formula, symmetry, method, remark, formation energy [eV per atom]
trigonal K3LuBi2O8, No. 164, LDA, doubtful: it includes the strain energy of another functional's geometry, -1.8
cubic ZnPdNiIn, No. 216, SOGGA11, -, -0.3
SrGa2, I41/amd, vdW-DF2, -, -0.5
cubic Sr2Pd, No. 225, TM, -, -0.3